FeNbSe4 (Cm); PBE+rVV10L; density of states at the Fermi level: 0.330 states/eV per atom
ZrWC2 (P4/mmm); PBEsol; density of states at the Fermi level: 0.361 states/eV per atom; mean Fermi velocity: 7.479 10⁵ m/s
molybdenum phosphide (P63/mmc), (0001) in-plane biaxial strain of +3%; rev-vdW-DF2; density of states at the Fermi level: 0.438 states/eV per atom; mean Fermi velocity: 5.684 10⁵ m/s; energy relative to the unstrained cell: 27.07 meV/atom; mean in-plane stress, positive in tension: 9.468 GPa
Mn2SbBr (P3m1); optB88-vdW; density of states at the Fermi level: 0.603 states/eV per atom; mean Fermi velocity: 1.429 10⁵ m/s; largest spin moment on one atom: 3.415 μB
Li2PdIn (F-43m), uniaxial strain ε = +2% along [111]; RPBE; density of states at the Fermi level: 0.397 states/eV per atom; mean Fermi velocity: 8.534 10⁵ m/s; energy relative to the unstrained cell: 2.151 meV/atom; uniaxial stress, positive in tension: 1.687 GPa
CaCoO2 (P4/mmm); PW91+U; density of states at the Fermi level: 0.294 states/eV per atom; mean Fermi velocity: 3.878 10⁵ m/s; spin polarisation near the Fermi level: -66.04 %; largest spin moment on one atom: 2.524 μB
AgAl (Pmmn), (010) in-plane biaxial strain of +2.4%; r2SCAN; density of states at the Fermi level: 0.228 states/eV per atom
Tl5Ga3 (C2/m); PBEsol; density of states at the Fermi level: 0.506 states/eV per atom
Ga2PSb (P3m1); LDA (VWN); density of states at the Fermi level: 0.067 states/eV per atom
NbMoS2Se2 (P3m1); optB88-vdW; density of states at the Fermi level: 0.527 states/eV per atom
ZrVC2 (P4/mmm); PBEsol; density of states at the Fermi level: 0.477 states/eV per atom; mean Fermi velocity: 4.048 10⁵ m/s
WMoGeSi3 (P4mm); LDA; density of states at the Fermi level: 0.111 states/eV per atom